Calculated properties

| crystal | system | method | Hf-Cl distance at the transition state (a bond that the reaction breaks) [Å] | lower bound on the transition state's imaginary frequency [cm-1] | zero-point correction to the transition-state energy (relative to the separated reactants) [eV] |
|---|---|---|---|---|---|
| bare Cu(111) surface | reaction HfCpCl3 → Hf(C5H5)Cl2* + Cl* (HfCpCl3 = trichloro(cyclopentadienyl)hafnium), 0.88 nm² cell | r2SCAN+rVV10 | 2.96 | 42 | -0.01 |